* NiGe (space group F-43m): PET-OMat-S (machine-learned potential) total energy with respect to the Pnma structure 562.9 meV per atom
* HAlO2 (space group Pmn21): PBEsol+D3 (remark: doubtful: it includes the strain energy of another functional's geometry) total energy with respect to the Pnma structure 4.96 meV per atom
* B20 nickel monosilicide: LAK (remark: doubtful: it includes the strain energy of another functional's geometry) total energy with respect to the Pnma structure 73.85 meV per atom
* GeS (space group P63mc): MS2 (remark: doubtful: it includes the strain energy of another functional's geometry) total energy with respect to the Pnma structure 219.9 meV per atom
* platinum silicide (space group #186): PW91 (remark: doubtful: it includes the strain energy of another functional's geometry) total energy with respect to the Pnma structure 268.0 meV per atom
* dicalcium silicate (space group #164): DFT (PBE) (remark: doubtful: it includes the strain energy of another functional's geometry) total energy with respect to the Pnma structure 132.4 meV per atom
* molybdenum(VI) oxide-II (space group #11): DFT-LDA total energy with respect to the Pnma structure 0.01 meV per atom
* BaI2 (space group P-3m1): PBE+D3(BJ) total energy with respect to the Pnma structure 92.43 meV per atom
* beta-zirconium monosilicide (space group #63): WC (remark: doubtful: it includes the strain energy of another functional's geometry) total energy with respect to the Pnma structure 0.16 meV per atom
* germanium difluoride (space group #136): DFT-LDA (remark: doubtful: it includes the strain energy of another functional's geometry) total energy with respect to the Pnma structure 127.8 meV per atom
* perovskite sodium antimonate (space group #62), optimized starting from the Pna2_1 phase: DFT-LDA (remark: doubtful: it includes the strain energy of another functional's geometry) total energy with respect to the Pnma structure -0.01 meV per atom
* titanium monosilicide (space group #216): SCAN (remark: doubtful: it includes the strain energy of another functional's geometry) total energy with respect to the Pnma structure 1400 meV per atom
* lithium tantalate (space group #127): DFT (PBEsol) total energy with respect to the Pnma structure -11.35 meV per atom
* β-tin monosulfide (space group #63): LDA (VWN) (remark: doubtful: it includes the strain energy of another functional's geometry) total energy with respect to the Pnma structure 0.98 meV per atom
* mercury(II) oxide (space group #216): DFT-LDA (remark: doubtful: it includes the strain energy of another functional's geometry) total energy with respect to the Pnma structure 136.4 meV per atom
* rutile titanium dioxide (space group #136): DFT (r2SCAN) (remark: doubtful: it includes the strain energy of another functional's geometry) total energy with respect to the Pnma structure -57.21 meV per atom
* SnPd (space group #221): PET-OMat-S (machine-learned potential) total energy with respect to the Pnma structure 157.6 meV per atom
* CaH2 (space group P42/mnm): PET-MAD-S 1.6 (machine-learned potential) total energy with respect to the Pnma structure 115.2 meV per atom
* SrZrO3 (space group P4/mbm): vdW-DF-C09 total energy with respect to the Pnma structure 17.04 meV per atom
* lithium cobalt phosphate (space group #148): revPBE (remark: doubtful: it includes the strain energy of another functional's geometry) total energy with respect to the Pnma structure -10.24 meV per atom